Computed values

cubic CdTe
functional: WC
computed electronic band gap: 0.5 eV
measured: band gap = 1.5 eV (bulk)

RbGaSbH (space group P3m1)
functional: GGA-PBEsol
computed electronic band gap: 0.7 eV

scandium yttrium nitride Sc2YN3 (space group Pmmn)
functional: GGA-PBEsol
computed electronic band gap: 0.0 eV

titanium molybdenum zirconium nitride Ti2MoZr6N3 (space group C2/m), -3% uniaxial strain along [010]
functional: HSE
computed electronic band gap: 0.0 eV